RbK2LaCl6 (space group R3, No. 146), +1.5% strain applied along the [0001] axis by HSE06+BSE (remark: doubtful) -> ground-state direct-exciton binding energy 2.368 eV, energy of the first bright exciton 5.080 eV, n(589 nm) with excitonic effects 1.689
Mo2SSe2Te (space group Pm), +1% biaxial strain in the (001) plane by HSE06+D3 -> calculated band gap E_g 1.29 eV